Computed values

PBE0-D3(BJ)//ωB97X-D3(BJ) run on the gas-phase dissociative ionization e⁻ + SiCpMe → SiCp⁺ + CH3 + 2 e⁻ (remark: not checked against measurements) finished: thermochemical onset at 0 K = 7.86 eV